Calculated properties

Ga-Zn-O in the amorphous phase (Ga:Zn at. ratio 5:1), O atom (bonded to 2 Ga and 1 Zn; 2.97 Å from the defect) at an O vacancy with one H 2.8 Å away (charge -1; as H on metal; the missing O was bonded to 3 Ga; the metals nearest to the vacant site are Ga at 1.5 Å, Ga at 1.6 Å, Ga at 2.3 Å, Ga at 2.9 Å and Ga at 3.1 Å)
functional: r²SCAN
remark: not checked against measurements; a learned potential made the glass; metals trap two of the electrons; without the cell's charged background, about 0.2 eV higher per unit of positive charge; with the core hole its sign may differ
initial-state O 1s binding-energy shift (relative to its element's mean in the defect-free film): -0.25 eV
initial-state O 1s binding-energy shift (relative to the same atom without the defect): -0.19 eV

amorphous In-Ga-Zn oxide (In:Ga:Zn = 2:3:1), O atom (bonded to 2 In and 1 Ga; 2.63 Å from the defect) at an O vacancy with one H 3.4 Å away (charge -1; as H on metal; the missing O was bonded to 2 In, 1 Ga and 1 Zn; the metals nearest to the vacant site are In at 1.5 Å, In at 1.8 Å, In at 2.6 Å, In at 2.8 Å and Ga at 3.4 Å)
functional: r²SCAN
remark: not checked against measurements; a learned potential made the glass; metals trap two of the electrons, and in HSE06 such forms are almost never as stable as charge +1; without the cell's charged background, about 0.2 eV higher per unit of positive charge; with the core hole its sign may differ
initial-state O 1s binding-energy shift (relative to its element's mean in the defect-free film): 0.08 eV
initial-state O 1s binding-energy shift (relative to the same atom without the defect): 0.31 eV

Ga-Zn-O in the amorphous phase (Ga:Zn at. ratio 1:1), O atom (bonded to 2 Ga and 2 Zn; to 2 Ga and 1 Zn without the defect; 2.59 Å from the defect) at interstitial H (charge -1; as H on metal; nearest metals Ga at 1.6 Å, Zn at 2.2 Å, Ga at 2.5 Å, Zn at 2.9 Å and Zn at 3.0 Å)
functional: r²SCAN
remark: not checked against measurements; a learned potential made the glass; usually not the lowest form at this charge; without the cell's charged background, about 0.2 eV higher per unit of positive charge; with the core hole its sign may differ
initial-state O 1s binding-energy shift (relative to its element's mean in the defect-free film): -0.44 eV
initial-state O 1s binding-energy shift (relative to the same atom without the defect): -0.24 eV

a-InGaZnO (In:Ga:Zn = 2:1:1), O atom (bonded to 1 In, 1 Ga and 1 Zn; 3.44 Å from the defect) at interstitial H (charge +1; as a hydroxyl; nearest metals Zn at 2.6 Å, In at 2.7 Å, In at 3.0 Å, In at 3.0 Å and In at 3.0 Å)
functional: r²SCAN
remark: not checked against measurements; a learned potential made the glass; includes a lasting rearrangement of the glass; without the cell's charged background, about 0.2 eV higher per unit of positive charge; with the core hole its sign may differ
initial-state O 1s binding-energy shift (relative to its element's mean in the defect-free film): -0.01 eV
initial-state O 1s binding-energy shift (relative to the same atom without the defect): 0.33 eV

amorphous Ga2O3, O atom (bonded to 3 Ga; 2.32 Å from the defect) at an O vacancy (charge +2; the missing O was bonded to 4 Ga; nearest metals Ga at 2.0 Å, Ga at 2.1 Å, Ga at 2.5 Å, Ga at 2.7 Å and Ga at 3.1 Å)
functional: r²SCAN
remark: not checked against measurements; a learned potential made the glass; without the cell's charged background, about 0.2 eV higher per unit of positive charge; with the core hole its sign may differ
initial-state O 1s binding-energy shift (relative to its element's mean in the defect-free film): 0.13 eV
initial-state O 1s binding-energy shift (relative to the same atom without the defect): 0.46 eV

amorphous In-Ga-Zn oxide (In:Ga:Zn = 1:4:1), O atom (bonded to 1 In, 2 Ga and 1 Zn; to 1 In and 2 Ga without the defect; 3.41 Å from the defect) at an O vacancy (charge 0; the missing O was bonded to 1 Ga and 2 Zn; nearest metals Zn at 1.5 Å, Ga at 1.7 Å, Zn at 1.9 Å, Ga at 3.2 Å and In at 3.6 Å)
functional: r²SCAN
remark: not checked against measurements; a learned potential made the glass; includes a lasting rearrangement of the glass; with the core hole its sign may differ
initial-state O 1s binding-energy shift (relative to its element's mean in the defect-free film): 0.60 eV
initial-state O 1s binding-energy shift (relative to the same atom without the defect): 0.40 eV

a-InGaZnO (In:Ga:Zn = 2:1:3), O atom (neighbours Ga at 1.82 Å (which has 4 O), Zn at 1.99 Å (4 O), Zn at 2.04 Å (5 O), Zn at 2.23 Å (5 O)), non-defective cell, melt-quench realization 5
functional: r²SCAN
remark: not checked against measurements; a learned potential made the glass
initial-state O 1s binding-energy shift (relative to its element's mean in the defect-free film): 0.27 eV

In-Ga-O in the amorphous phase (In:Ga at. ratio 1:5), O atom (bonded to 1 In and 2 Ga; 3.84 Å from the defect) at interstitial H (charge -1; as H on metal; nearest metals Ga at 1.6 Å, Ga at 2.9 Å, In at 3.4 Å, In at 3.4 Å and Ga at 3.5 Å)
functional: r²SCAN
remark: not checked against measurements; a learned potential made the glass; usually not the lowest form at this charge; without the cell's charged background, about 0.2 eV higher per unit of positive charge; with the core hole its sign may differ
initial-state O 1s binding-energy shift (relative to its element's mean in the defect-free film): 0.38 eV
initial-state O 1s binding-energy shift (relative to the same atom without the defect): 0.02 eV

In-Zn-O in the amorphous phase (In:Zn at. ratio 1:1), O atom (bonded to 2 In and 2 Zn; to 2 In and 1 Zn without the defect; 3.44 Å from the defect) at an O vacancy with one H 4.2 Å away (charge +1; as H on metal; the missing O was bonded to 3 In and 1 Zn; the metals nearest to the vacant site are In at 2.0 Å, In at 2.3 Å, In at 2.5 Å, Zn at 2.6 Å and Zn at 2.6 Å)
functional: r²SCAN
remark: not checked against measurements; a learned potential made the glass; without the cell's charged background, about 0.2 eV higher per unit of positive charge; with the core hole its sign may differ
initial-state O 1s binding-energy shift (relative to its element's mean in the defect-free film): 0.02 eV
initial-state O 1s binding-energy shift (relative to the same atom without the defect): 0.42 eV

In-Zn-O in the amorphous phase (In:Zn at. ratio 2:1), O atom (bonded to 3 In and 1 Zn; 3.44 Å from the defect) at interstitial H (charge -1; as a hydroxyl; nearest metals In at 2.2 Å, In at 2.5 Å, Zn at 2.5 Å, In at 2.9 Å and Zn at 3.2 Å)
functional: r²SCAN
remark: not checked against measurements; a learned potential made the glass; it may ionize in a larger cell; metals trap two of the electrons, and in HSE06 such forms are almost never as stable as charge +1; without the cell's charged background, about 0.2 eV higher per unit of positive charge; with the core hole its sign may differ
initial-state O 1s binding-energy shift (relative to its element's mean in the defect-free film): 0.20 eV
initial-state O 1s binding-energy shift (relative to the same atom without the defect): -0.06 eV

In-Zn-O in the amorphous phase (In:Zn at. ratio 1:2), O atom (bonded to 3 Zn; 1.52 Å from the defect) at interstitial H (charge +1; as a hydroxyl; nearest metals Zn at 2.3 Å, Zn at 2.4 Å, Zn at 2.6 Å, Zn at 2.6 Å and Zn at 2.6 Å)
functional: r²SCAN
remark: not checked against measurements; a learned potential made the glass; without the cell's charged background, about 0.2 eV higher per unit of positive charge; with the core hole its sign may differ
initial-state O 1s binding-energy shift (relative to its element's mean in the defect-free film): 0.26 eV
initial-state O 1s binding-energy shift (relative to the same atom without the defect): 0.65 eV

amorphous In-Ga oxide (In:Ga = 1:2), O atom (bonded to 2 In and 1 Ga; 3.31 Å from the defect) at interstitial H (charge -1; as a hydroxyl; nearest metals Ga at 2.4 Å, Ga at 2.4 Å, Ga at 2.5 Å, Ga at 2.7 Å and In at 2.9 Å)
functional: r²SCAN
remark: not checked against measurements; a learned potential made the glass; metals trap two of the electrons, and in HSE06 such forms are almost never as stable as charge +1; includes a lasting rearrangement of the glass; without the cell's charged background, about 0.2 eV higher per unit of positive charge; with the core hole its sign may differ
initial-state O 1s binding-energy shift (relative to its element's mean in the defect-free film): -0.09 eV
initial-state O 1s binding-energy shift (relative to the same atom without the defect): 0.00 eV

a-InGaZnO (In:Ga:Zn = 2:1:2), O atom (bonded to 3 In and 1 Zn; 3.60 Å from the defect) at interstitial H (charge -1; as H on metal; nearest metals Zn at 1.7 Å, Zn at 1.7 Å, In at 3.2 Å, In at 3.2 Å and Zn at 3.5 Å)
functional: r²SCAN
remark: not checked against measurements; a learned potential made the glass; usually not the lowest form at this charge; without the cell's charged background, about 0.2 eV higher per unit of positive charge; with the core hole its sign may differ
initial-state O 1s binding-energy shift (relative to its element's mean in the defect-free film): 0.36 eV
initial-state O 1s binding-energy shift (relative to the same atom without the defect): -0.11 eV

Ga-Zn-O in the amorphous phase (Ga:Zn at. ratio 1:5), O atom (bonded to 4 Zn; 3.89 Å from the defect) at interstitial H (charge -1; as a hydroxyl; nearest metals Ga at 2.4 Å, Zn at 2.6 Å, Zn at 2.7 Å, Zn at 2.8 Å and Zn at 2.8 Å)
functional: r²SCAN
remark: not checked against measurements; a learned potential made the glass; metals trap two of the electrons, and in HSE06 such forms are almost never as stable as charge +1; includes a lasting rearrangement of the glass; without the cell's charged background, about 0.2 eV higher per unit of positive charge; with the core hole its sign may differ
initial-state O 1s binding-energy shift (relative to its element's mean in the defect-free film): 0.15 eV
initial-state O 1s binding-energy shift (relative to the same atom without the defect): -0.14 eV

In-Ga-O in the amorphous phase (In:Ga at. ratio 2:1), O atom (bonded to 2 In and 1 Ga; 2.02 Å from the defect) at interstitial H (charge -1; as a hydroxyl; nearest metals In at 2.8 Å, In at 2.9 Å, Ga at 2.9 Å, In at 3.0 Å and In at 3.1 Å)
functional: r²SCAN
remark: not checked against measurements; a learned potential made the glass; metals trap two of the electrons, and in HSE06 such forms are almost never as stable as charge +1; includes a lasting rearrangement of the glass; without the cell's charged background, about 0.2 eV higher per unit of positive charge; with the core hole its sign may differ
initial-state O 1s binding-energy shift (relative to its element's mean in the defect-free film): 0.69 eV
initial-state O 1s binding-energy shift (relative to the same atom without the defect): 0.34 eV

In-Ga-O in the amorphous phase (In:Ga at. ratio 3:1), O atom (bonded to 2 In and 1 Ga; 3.90 Å from the defect) at interstitial H (charge -1; as a hydroxyl; nearest metals In at 2.3 Å, In at 2.4 Å, In at 2.7 Å, In at 2.9 Å and In at 2.9 Å)
functional: r²SCAN
remark: not checked against measurements; a learned potential made the glass; metals trap two of the electrons, and in HSE06 such forms are almost never as stable as charge +1; without the cell's charged background, about 0.2 eV higher per unit of positive charge; with the core hole its sign may differ
initial-state O 1s binding-energy shift (relative to its element's mean in the defect-free film): -0.15 eV
initial-state O 1s binding-energy shift (relative to the same atom without the defect): -0.23 eV

a-InGaZnO (In:Ga:Zn = 3:1:2), O atom (neighbours Ga at 1.83 Å (which has 4 O), In at 2.11 Å (5 O), Zn at 2.18 Å (4 O), In at 2.33 Å (6 O); 1.65 Å from the defect) at an O vacancy (charge +2; the missing O was bonded to 1 In, 2 Ga and 1 Zn; nearest metals Zn at 2.2 Å, Ga at 2.3 Å, Ga at 2.4 Å, In at 2.5 Å and Zn at 3.4 Å)
functional: r²SCAN
remark: not checked against measurements; a learned potential made the glass; without the cell's charged background, about 0.2 eV higher per unit of positive charge; with the core hole its sign may differ
initial-state O 1s binding-energy shift (relative to its element's mean in the defect-free film): 0.65 eV
initial-state O 1s binding-energy shift (relative to the same atom without the defect): 0.92 eV

amorphous Ga-Zn oxide (Ga:Zn = 2:1), O atom (bonded to 2 Ga and 1 Zn; 3.09 Å from the defect) at an O vacancy (charge 0; the missing O was bonded to 2 Ga and 2 Zn; nearest metals Ga at 1.6 Å, Ga at 1.8 Å, Zn at 2.5 Å, Zn at 2.6 Å and Zn at 2.8 Å)
functional: r²SCAN
remark: not checked against measurements; a learned potential made the glass; with the core hole its sign may differ
initial-state O 1s binding-energy shift (relative to its element's mean in the defect-free film): 0.04 eV
initial-state O 1s binding-energy shift (relative to the same atom without the defect): 0.01 eV

amorphous In-Ga oxide (In:Ga = 1:1), O atom (bonded to 1 In and 2 Ga; 2.83 Å from the defect) at an O vacancy (charge +2; the missing O was bonded to 1 In and 2 Ga; nearest metals In at 2.4 Å, Ga at 2.9 Å, In at 3.3 Å, Ga at 3.4 Å and Ga at 3.5 Å)
functional: r²SCAN
remark: not checked against measurements; a learned potential made the glass; includes a lasting rearrangement of the glass; without the cell's charged background, about 0.2 eV higher per unit of positive charge; with the core hole its sign may differ
initial-state O 1s binding-energy shift (relative to its element's mean in the defect-free film): 0.35 eV
initial-state O 1s binding-energy shift (relative to the same atom without the defect): -0.05 eV

amorphous In-Zn oxide (In:Zn = 1:5), O atom (bonded to 4 Zn; 3.00 Å from the defect) at an O vacancy holding one H (charge +1; as H on metal; the missing O was bonded to 4 Zn; nearest metals Zn at 1.9 Å, Zn at 1.9 Å, Zn at 2.1 Å, Zn at 2.6 Å and Zn at 3.2 Å)
functional: r²SCAN
remark: not checked against measurements; a learned potential made the glass; without the cell's charged background, about 0.2 eV higher per unit of positive charge; with the core hole its sign may differ
initial-state O 1s binding-energy shift (relative to its element's mean in the defect-free film): 0.42 eV
initial-state O 1s binding-energy shift (relative to the same atom without the defect): 0.27 eV

a-InGaZnO (In:Ga:Zn = 3:2:1), O atom (bonded to 2 In and 1 Ga; 3.81 Å from the defect) at an O vacancy holding one H (charge -1; as H on metal; the missing O was bonded to 2 In, 1 Ga and 1 Zn; nearest metals Ga at 2.1 Å, In at 2.1 Å, Zn at 2.5 Å, In at 2.5 Å and In at 3.6 Å)
functional: r²SCAN
remark: not checked against measurements; a learned potential made the glass; metals trap two of the electrons, and in HSE06 such forms are almost never as stable as charge +1; includes a lasting rearrangement of the glass; without the cell's charged background, about 0.2 eV higher per unit of positive charge; with the core hole its sign may differ
initial-state O 1s binding-energy shift (relative to its element's mean in the defect-free film): 0.05 eV
initial-state O 1s binding-energy shift (relative to the same atom without the defect): -0.48 eV

a-InGaZnO (In:Ga:Zn = 1:3:6), O atom (bonded to 2 In and 2 Zn; 3.19 Å from the defect) at an O vacancy with one H 2.4 Å away (charge -1; as H on metal; the missing O was bonded to 2 In, 1 Ga and 1 Zn; the metals nearest to the vacant site are In at 1.7 Å, Ga at 1.9 Å, Zn at 2.3 Å, In at 2.6 Å and Zn at 3.4 Å)
functional: r²SCAN
remark: not checked against measurements; a learned potential made the glass; it may ionize in a larger cell; metals trap two of the electrons, and in HSE06 such forms are almost never as stable as charge +1; without the cell's charged background, about 0.2 eV higher per unit of positive charge; with the core hole its sign may differ
initial-state O 1s binding-energy shift (relative to its element's mean in the defect-free film): 0.30 eV
initial-state O 1s binding-energy shift (relative to the same atom without the defect): 0.00 eV

a-InGaZnO (In:Ga:Zn = 5:1:6), O atom (of a hydroxyl; neighbours Zn at 2.05 Å (which has 4 O), In at 2.18 Å (6 O), In at 2.22 Å (5 O); H at 1.020 Å; 1.02 Å from the defect) at interstitial H (charge +1; as a hydroxyl; nearest metals Zn at 2.2 Å, In at 2.5 Å, Zn at 2.5 Å, In at 2.5 Å and In at 2.6 Å)
functional: r²SCAN
remark: not checked against measurements; a learned potential made the glass; without the cell's charged background, about 0.2 eV higher per unit of positive charge; with the core hole its sign may differ
initial-state O 1s binding-energy shift (relative to its element's mean in the defect-free film): 0.25 eV
initial-state O 1s binding-energy shift (relative to the same atom without the defect): 0.71 eV

amorphous Ga-Zn oxide (Ga:Zn = 1:2), O atom (bonded to 1 Ga and 2 Zn; 3.38 Å from the defect) at interstitial H (charge -1; as H on metal; nearest metals Zn at 1.7 Å, Zn at 1.7 Å, Zn at 2.6 Å, Ga at 2.7 Å and Zn at 2.7 Å)
functional: r²SCAN
remark: not checked against measurements; a learned potential made the glass; usually not the lowest form at this charge; without the cell's charged background, about 0.2 eV higher per unit of positive charge; with the core hole its sign may differ
initial-state O 1s binding-energy shift (relative to its element's mean in the defect-free film): -0.16 eV
initial-state O 1s binding-energy shift (relative to the same atom without the defect): 0.17 eV

amorphous In-Zn oxide (In:Zn = 1:3), O atom (bonded to 4 Zn; 2.79 Å from the defect) at an O vacancy holding one H (charge +1; as H on metal; the missing O was bonded to 1 In and 3 Zn; nearest metals Zn at 1.8 Å, In at 2.1 Å, Zn at 2.5 Å, Zn at 2.6 Å and Zn at 2.9 Å)
functional: r²SCAN
remark: not checked against measurements; a learned potential made the glass; without the cell's charged background, about 0.2 eV higher per unit of positive charge; with the core hole its sign may differ
initial-state O 1s binding-energy shift (relative to its element's mean in the defect-free film): 0.04 eV
initial-state O 1s binding-energy shift (relative to the same atom without the defect): 0.25 eV

a-InGaZnO (In:Ga:Zn = 4:1:1), O atom (bonded to 3 In and 1 Ga; 2.77 Å from the defect) at an O vacancy holding two H (charge 0; as two H on metals; the missing O was bonded to 3 In and 1 Zn; nearest metals In at 2.2 Å, Zn at 2.2 Å, In at 2.3 Å, In at 2.5 Å and Ga at 3.2 Å)
functional: r²SCAN
remark: not checked against measurements; a learned potential made the glass; with the core hole its sign may differ
initial-state O 1s binding-energy shift (relative to its element's mean in the defect-free film): 0.32 eV
initial-state O 1s binding-energy shift (relative to the same atom without the defect): -0.10 eV

InGaZnO4 in a low-density amorphous state at 5.24 g/cm³, O atom (bonded to 2 Ga and 1 Zn; to 2 Ga and 2 Zn without the defect; 3.95 Å from the defect) at interstitial H (charge +1; as a hydroxyl; nearest metals Zn at 2.5 Å, Zn at 2.6 Å, Ga at 3.3 Å, Zn at 3.4 Å and In at 3.4 Å)
functional: r²SCAN
remark: not checked against measurements; a learned potential made the glass; includes a lasting rearrangement of the glass; without the cell's charged background, about 0.2 eV higher per unit of positive charge; with the core hole its sign may differ
initial-state O 1s binding-energy shift (relative to its element's mean in the defect-free film): -0.70 eV
initial-state O 1s binding-energy shift (relative to the same atom without the defect): -0.33 eV

amorphous In2O3, O atom (bonded to 3 In; 2.80 Å from the defect) at interstitial H (charge -1; as a hydroxyl; nearest metals In at 2.6 Å, In at 2.7 Å, In at 2.9 Å, In at 3.2 Å and In at 3.2 Å)
functional: r²SCAN
remark: not checked against measurements; a learned potential made the glass; metals trap two of the electrons, and in HSE06 such forms are almost never as stable as charge +1; includes a lasting rearrangement of the glass; without the cell's charged background, about 0.2 eV higher per unit of positive charge; with the core hole its sign may differ
initial-state O 1s binding-energy shift (relative to its element's mean in the defect-free film): -0.04 eV
initial-state O 1s binding-energy shift (relative to the same atom without the defect): 0.17 eV

a-InGaZnO (In:Ga:Zn = 1:3:2), O atom (bonded to 1 In, 1 Ga and 2 Zn; 3.26 Å from the defect) at an O vacancy (charge +2; the missing O was bonded to 2 Ga and 1 Zn; nearest metals Ga at 1.9 Å, Zn at 2.1 Å, Ga at 2.6 Å, Ga at 3.2 Å and Zn at 3.3 Å)
functional: r²SCAN
remark: not checked against measurements; a learned potential made the glass; without the cell's charged background, about 0.2 eV higher per unit of positive charge; with the core hole its sign may differ
initial-state O 1s binding-energy shift (relative to its element's mean in the defect-free film): 0.29 eV
initial-state O 1s binding-energy shift (relative to the same atom without the defect): 0.14 eV

amorphous In-Ga-Zn oxide (In:Ga:Zn = 3:1:1), O atom (of a hydroxyl; neighbours Ga at 1.92 Å (which has 6 O), Zn at 2.03 Å (5 O), In at 2.59 Å (6 O); H at 0.984 Å; 0.98 Å from the defect) at interstitial H (charge +1; as a hydroxyl; nearest metals Ga at 2.4 Å, Zn at 2.4 Å, Zn at 2.7 Å, In at 3.0 Å and In at 3.2 Å)
functional: r²SCAN
remark: not checked against measurements; a learned potential made the glass; without the cell's charged background, about 0.2 eV higher per unit of positive charge; with the core hole its sign may differ
initial-state O 1s binding-energy shift (relative to its element's mean in the defect-free film): 0.66 eV
initial-state O 1s binding-energy shift (relative to the same atom without the defect): 1.21 eV

a-InGaZnO (In:Ga:Zn = 1:2:1), O atom (of a hydroxyl; neighbours In at 2.15 Å (which has 6 O), In at 2.36 Å (6 O), In at 2.47 Å (6 O); H at 0.972 Å; 0.97 Å from the defect) at interstitial H (charge -1; as a hydroxyl; nearest metals In at 2.7 Å, In at 2.9 Å, Ga at 3.1 Å, Ga at 3.2 Å and In at 3.2 Å)
functional: r²SCAN
remark: not checked against measurements; a learned potential made the glass; metals trap two of the electrons, and in HSE06 such forms are almost never as stable as charge +1; includes a lasting rearrangement of the glass; without the cell's charged background, about 0.2 eV higher per unit of positive charge; with the core hole its sign may differ
initial-state O 1s binding-energy shift (relative to its element's mean in the defect-free film): 0.48 eV
initial-state O 1s binding-energy shift (relative to the same atom without the defect): 0.85 eV

a-InGaZnO (In:Ga:Zn = 1:1:4), O atom (bonded to 1 In and 3 Zn; 3.03 Å from the defect) at an O vacancy with one H 3.6 Å away (charge -1; as H on metal; the missing O was bonded to 2 In and 2 Zn; the metals nearest to the vacant site are In at 1.8 Å, In at 2.1 Å, Zn at 2.3 Å, Zn at 2.4 Å and In at 3.5 Å)
functional: r²SCAN
remark: not checked against measurements; a learned potential made the glass; it may ionize in a larger cell; metals trap two of the electrons, and in HSE06 such forms are almost never as stable as charge +1; without the cell's charged background, about 0.2 eV higher per unit of positive charge; with the core hole its sign may differ
initial-state O 1s binding-energy shift (relative to its element's mean in the defect-free film): -0.11 eV
initial-state O 1s binding-energy shift (relative to the same atom without the defect): 0.00 eV